Computed values

orthorhombic CdSr2O3 in Immm | r2SCAN | volume: 15.7 A^3/atom
cubic Nb3S in Pm-3n | PBEsol | volume: 15.6 A^3/atom
cubic SnFeRuZr in P-43m | r2SCAN+rVV10 | volume: 15.7 A^3/atom
orthorhombic Al4RhCoIr in Amm2 | MACE-MPA-0 (machine-learned potential) | volume: 14.4 A^3/atom
orthorhombic MoW2Ta3 in Cmmm | r2SCAN | volume: 16.7 A^3/atom
monoclinic ordered Bi2S0.5Se2.5 in Cm | GFN1-xTB (tight binding) | volume: 25.1 A^3/atom
rhombohedral Zn3HgCdTe5 in R3m | PBEsol | volume: 30.4 A^3/atom
tetragonal ordered In0.5Ga0.5Te in I4/mcm | SevenNet-0 (machine-learned potential) | volume: 31.5 A^3/atom